First-principles data

compound, space group, expt., theory, result
delafossite CuInO2, R-3m, -, r2SCAN shifted to the HSE06 gap, "n(0) 2.07; ε_inf 4.29; refractive index n (λ = 589 nm) 2.15; static electronic birefringence 0.157; birefringence at 589 nm 0.195; E_onset (direct absorption, α = 1/μm) 3.08 eV"
Li₄V(BO₃)₂, "Pnnm, #58", -, r2SCAN+U shifted to the HSE06 gap, n(0) 1.66; ε_inf 2.77; refractive index n (λ = 589 nm) 1.68; static electronic birefringence 0.066; birefringence at 589 nm 0.069; Abbe number V_d 55
γ-NaAsSe2, Pc, -, r2SCAN+rVV10 shifted to the HSE06 gap, "n(0) 2.73; ε_inf 7.46; refractive index n (λ = 589 nm) 3.30; static electronic birefringence 0.363; birefringence at 589 nm 0.580; E_onset (direct absorption, α = 1/μm) 2.00 eV"
LiBaCuF₆, "P312, #149", -, r2SCAN shifted to the HSE06 gap, n(0) 1.55; ε_inf 2.39; refractive index n (λ = 589 nm) 1.57; static electronic birefringence 0.007; birefringence at 589 nm 0.007; Abbe number V_d 27
CdIn6Br8, R-3, -, r2SCAN+rVV10 shifted to the HSE06 gap, n(0) 2.32; ε_inf 5.40; refractive index n (λ = 589 nm) 2.53; static electronic birefringence 0.033; birefringence at 589 nm 0.074; Abbe number V_d 7.4
SrBeAsH, "P3m1, #156", -, r2SCAN shifted to the HSE06 gap, "n(0) 2.74; ε_inf 7.53; refractive index n (λ = 589 nm) 3.01; static electronic birefringence 0.164; birefringence at 589 nm 0.188; E_onset (direct absorption, α = 1/μm) 3.05 eV"
K₄U₃O₈(AsO₄)₂, "P2₁/c, #14", -, r2SCAN shifted to the HSE06 gap + SOC, n(0) 1.79; ε_inf 3.20; refractive index n (λ = 589 nm) 1.83; static electronic birefringence 0.050; birefringence at 589 nm 0.033; Abbe number V_d 25
Mo₃N₂Cl₁₁, "Pca2₁, #29", -, r2SCAN+U+rVV10 shifted to the HSE06 gap, "n(0) 2.23; ε_inf 4.97; refractive index n (λ = 589 nm) 2.60; static electronic birefringence 0.040; birefringence at 589 nm 0.066; E_onset (direct absorption, α = 1/μm) 2.07 eV"
LiRuF₅, "C2/c, #15", -, r2SCAN shifted to the HSE06 gap, "n(0) 1.69; ε_inf 2.84; refractive index n (λ = 589 nm) 1.74; static electronic birefringence 0.117; birefringence at 589 nm 0.186; E_onset (direct absorption, α = 1/μm) 2.76 eV"
BaNi2F6, P-31m, -, r2SCAN+U shifted to the HSE06 gap, n(0) 1.49; ε_inf 2.23; refractive index n (λ = 589 nm) 1.50; static electronic birefringence 0.001; birefringence at 589 nm 0.001; Abbe number V_d 78
In₂GeTe₆, "C2/c, #15", -, r2SCAN+rVV10 shifted to the HSE06 gap, "n(0) 3.26; ε_inf 10.7; refractive index n (λ = 589 nm) 4.01; static electronic birefringence 0.623; birefringence at 589 nm 1.083; E_onset (direct absorption, α = 1/μm) 1.42 eV"
weissbergite (thallium antimony sulfide), -, "electronic permittivity 10.732 (300 K, refractive index dispersion)", r2SCAN+rVV10 shifted to the HSE06 gap, "n(0) 3.06; ε_inf 9.35; refractive index n (λ = 589 nm) 3.68; static electronic birefringence 0.488; birefringence at 589 nm 0.795; E_onset (direct absorption, α = 1/μm) 2.08 eV"
Tl₂PbNb₂O₇, "C2/m, #12", -, r2SCAN+rVV10 shifted to the HSE06 gap, "n(0) 2.45; ε_inf 6.00; refractive index n (λ = 589 nm) 2.56; static electronic birefringence 0.152; birefringence at 589 nm 0.177; E_onset (direct absorption, α = 1/μm) 3.72 eV"
CuRuBr₆, "C2/m, #12", -, r2SCAN+rVV10 shifted to the HSE06 gap, "n(0) 2.77; ε_inf 7.65; refractive index n (λ = 589 nm) 2.38; static electronic birefringence 0.456; birefringence at 589 nm 0.449; E_onset (direct absorption, α = 1/μm) 1.47 eV"
La2MgNbO6, P21/c, -, r2SCAN shifted to the HSE06 gap, "n(0) 2.25; ε_inf 5.07; refractive index n (λ = 589 nm) 1.72; static electronic birefringence 0.108; birefringence at 589 nm 0.324; E_onset (direct absorption, α = 1/μm) 1.75 eV"
Rb₂MnNp₂S₆, "C2/m, #12", -, r2SCAN+rVV10 shifted to the HSE06 gap, "n(0) 2.24; ε_inf 5.03; refractive index n (λ = 589 nm) 2.52; static electronic birefringence 0.280; birefringence at 589 nm 0.635; E_onset (direct absorption, α = 1/μm) 2.21 eV"
Rb4Mg2PbSn, Amm2, -, r2SCAN shifted to the HSE06 gap + SOC, "n(0) 3.48; ε_inf 12.1; refractive index n (λ = 589 nm) 2.80; static electronic birefringence 0.626; birefringence at 589 nm 1.180; E_onset (direct absorption, α = 1/μm) 0.63 eV"
Rb₄GeSiSe₆, "Cm, #8", -, r2SCAN+rVV10 shifted to the HSE06 gap, "n(0) 2.05; ε_inf 4.20; refractive index n (λ = 589 nm) 2.15; static electronic birefringence 0.120; birefringence at 589 nm 0.142; E_onset (direct absorption, α = 1/μm) 2.96 eV"
SrBiGaO₄, "Cmcm, #63", -, r2SCAN shifted to the HSE06 gap, n(0) 2.03; ε_inf 4.14; refractive index n (λ = 589 nm) 2.11; static electronic birefringence 0.153; birefringence at 589 nm 0.175; Abbe number V_d 18
ilmenite-type manganese metastannate, -, -, r2SCAN+U shifted to the HSE06 gap, "n(0) 1.97; ε_inf 3.89; refractive index n (λ = 589 nm) 2.02; static electronic birefringence 0.045; birefringence at 589 nm 0.051; E_onset (direct absorption, α = 1/μm) 3.09 eV"
Ca₂ZnIrO₆, "C2/m, #12", -, r2SCAN shifted to the HSE06 gap, "n(0) 2.56; ε_inf 6.54; refractive index n (λ = 589 nm) 3.31; static electronic birefringence 0.102; birefringence at 589 nm 0.495; E_onset (direct absorption, α = 1/μm) 1.98 eV"
Sr2GeO4, Fddd, -, r2SCAN shifted to the HSE06 gap, n(0) 1.73; ε_inf 2.98; refractive index n (λ = 589 nm) 1.75; static electronic birefringence 0.019; birefringence at 589 nm 0.020; Abbe number V_d 49
CaSn2Te3, Immm, -, r2SCAN+rVV10 shifted to the HSE06 gap, "n(0) 4.46; ε_inf 19.9; refractive index n (λ = 589 nm) 4.27; static electronic birefringence 1.024; birefringence at 589 nm 2.372; E_onset (direct absorption, α = 1/μm) 1.00 eV"
CsKSnSe₂S, "C2/m, #12", -, r2SCAN+rVV10 shifted to the HSE06 gap, n(0) 2.06; ε_inf 4.25; refractive index n (λ = 589 nm) 2.17; static electronic birefringence 0.172; birefringence at 589 nm 0.209; Abbe number V_d 12
CH₃Br, "Cmc2₁, #36", -, r2SCAN+rVV10 shifted to the HSE06 gap, n(0) 1.67; ε_inf 2.77; refractive index n (λ = 589 nm) 1.69; static electronic birefringence 0.117; birefringence at 589 nm 0.125; Abbe number V_d 47
RbLiCu2Cl4, I222, -, r2SCAN+rVV10 shifted to the HSE06 gap, n(0) 1.73; ε_inf 3.01; refractive index n (λ = 589 nm) 1.77; static electronic birefringence 0.018; birefringence at 589 nm 0.017; Abbe number V_d 31
Rb₂IBr₃, "P4₂/nmc, #137", -, r2SCAN+rVV10 shifted to the HSE06 gap, "n(0) 2.21; ε_inf 4.88; static electronic birefringence 1.438; E_onset (direct absorption, α = 1/μm) 2.22 eV; theoretical absorption onset relative to the band gap 0.03 eV; E_onset (direct absorption, α = 10/μm) 2.24 eV"
PbCuAsO4, P-1, -, r2SCAN shifted to the HSE06 gap, n(0) 2.02; ε_inf 4.07; refractive index n (λ = 589 nm) 2.08; static electronic birefringence 0.082; birefringence at 589 nm 0.107; Abbe number V_d 20
Cs4Rb2Zn2O5, C2/m, -, r2SCAN shifted to the HSE06 gap, n(0) 1.81; ε_inf 3.28; refractive index n (λ = 589 nm) 1.87; static electronic birefringence 0.063; birefringence at 589 nm 0.086; Abbe number V_d 18
CoPaUS₄, "P1̄, #2", -, r2SCAN shifted to the HSE06 gap, "n(0) 4.74; ε_inf 22.5; refractive index n (λ = 589 nm) 2.87; static electronic birefringence 1.656; birefringence at 589 nm 0.779; E_onset (direct absorption, α = 1/μm) 0.40 eV"
Na₂PmYS₄, "P2/m, #10", -, r2SCAN shifted to the HSE06 gap, n(0) 2.22; ε_inf 4.93; refractive index n (λ = 589 nm) 2.33; static electronic birefringence 0.116; birefringence at 589 nm 0.143; Abbe number V_d 14
Rb₂Hg₂SnTe₄, "C2/m, #12", -, r2SCAN+rVV10 shifted to the HSE06 gap, "n(0) 3.08; ε_inf 9.50; refractive index n (λ = 589 nm) 3.57; static electronic birefringence 0.384; birefringence at 589 nm 0.490; E_onset (direct absorption, α = 1/μm) 1.23 eV"